Computed values

r²SCAN predicts that tetragonal intermetallic PdTl$_{2}$ in I4/mcm, No. 140 has a bulk modulus B$_{0}$ of 66 GPa. r²SCAN predicts that orthorhombic intermetallic Ti$_{4}$PdCu in Cmmm, No. 65 has a bulk modulus B$_{0}$ of 142 GPa. r2SCAN+rVV10 predicts that monoclinic SrAgSbTe$_{3}$ in P2$_{1}$/m, No. 11 has a bulk modulus B$_{0}$ of 37 GPa. r²SCAN gives Ca6AsP2N in P21/c a bulk modulus B$_{0}$ of 52 GPa. r²SCAN predicts that orthorhombic yttrium silicide Y$_{3}$Si$_{5}$ in Fdd2, No. 43 has a bulk modulus B$_{0}$ of 87 GPa. r²SCAN predicts that orthorhombic lithium strontium nickel nitride Li$_{3}$Sr$_{3}$Ni$_{4}$N$_{4}$ in Immm, No. 71 has a bulk modulus B$_{0}$ of 75 GPa. r2SCAN+rVV10 predicts that C2H7O2N3 in P-1 has a bulk modulus B$_{0}$ of 26 GPa. r²SCAN predicts that monoclinic K$_{2}$H$_{2}$P$_{2}$O$_{6}$·2H$_{2}$O in P2$_{1}$/c, No. 14 has a bulk modulus B$_{0}$ of 30 GPa.